Calculated properties

r2SCAN+rVV10 gives an isolated TiO2(101) slab of 6 cation layers cleaved from bulk anatase (I41/amd) (2×1 cell, bare, doped with 1 N for O and 1 F for O per 39 Å² cell, dopants in the second cation layer) (remark: this method missed its lab check) a segregation energy from the film's middle (negative if favorable) of -0.018 eV per N.
rev-vdW-DF2 predicts that SiH3Cl(ads) → SiH2Cl(ads) + H(ads) on Si-terminated NbSi2(10-12), N(CH3)2-precovered at 3.9 nm⁻² (supercell area of 1.53 nm²) (remark: this method missed its lab check on clean surfaces' barriers; the layer rearranges into a higher form than its reference, and a lower one may exist; it binds differently on the clean surface) has an energy of the transition state less that on the clean surface, both relative to the gas of 0.79 eV.
ωB97M(2) with measured sublimation enthalpies predicts that the reaction Ru(CH2CHCHCH2)(PhEt)(g) + 6 N2H4(g) → Ru(s) + 12 HCN(g) + 14 H2(g) (PhEt: ethylbenzene) (remark: the same calculation in ωB97M-V missed its lab check) has a reaction enthalpy at 298 K of 9.29 eV.
ωB97M-V/C-PCM//B3LYP-D4 with no outer waters and a literature proton hydration energy gives the reaction [Ru(C10H12N2O8)(H2O)]⁻(aq) ⇌ [Ru(C10H12N2O8)(OH)]²⁻(aq) + H⁺(aq) (ligand, in any protonation state: ethylenediaminetetraacetate) (remark: the same calculation in ωB97M-V/SMD missed its lab check) a pKa at 25 °C of 10.7.